DFT results

| Formula | Symmetry | Case | experimental value | Method | Calculated band gap [eV] |
|---|---|---|---|---|---|
| Au4In3GaO8 | P-3m1 | - | - | r2SCAN meta-GGA | 0.2 |
| InGa6N7 | R3m | - | - | revPBE0+SOC | 2.6 |
| In2ZnGeN4 | I-4 | - | - | r²SCAN+D3(BJ)-ATM | 0.7 |
| zinc-blende CdS | F-43m | +1% uniaxial strain along [001] | unstrained CdS (zincblende, F-43m): band gap 2.4 eV (300 K, direct) | DFT-LDA | 0.8 |
| SrScSn | P4/nmm | - | - | HSEsol | 0.0 |
| MgCd2S2Te | P3m1 | +3% (0001) biaxial strain | - | HSE06 hybrid DFT | 1.2 |
| Rh3Cd2Sb | P-3m1 | - | - | DFT-LDA | 0.0 |
| RbNaMg2As2 | P4mm | - | - | HSE06 hybrid DFT | 1.4 |
| BiSCl | P3m1 | - | BiSCl (SbSI type, Pnma): band gap 1.89 eV | DFT-LDA | 1.5 |
| LaYGa2Si2 | P-3m1 | using the LaYGa2Al2 cell parameters | - | BLYP | 0.0 |
| K2ScInO4 | P2/m | - | - | r2SCAN meta-GGA | 3.6 |
| KGaO2 | P6_3/mmc | using the KScO2 cell parameters | - | DFT-LDA | 2.6 |